DFT results

Q: What does LDA give for a (111) slab of CmPd3 (Pm-3m, No. 221) (7.1-Å-thick slab) (remark: not the ground state)?
A: The DOS near EF (about ±0.2 eV) is 0.419 states/eV per atom, the spin polarisation in the vicinity of the Fermi level is 5.83 % and the largest atomic spin magnetic moment is 6.617 Bohr magnetons.